We ran r2SCAN on the (101) surface of Ba2RhO4 in I4/mmm (ending in half a plane of Ba over O) and found that its average surface energy of the two slab faces is 1.04 J m-2 and its average of the principal surface stresses (mean of both faces, tension positive) is 1.6 N/m.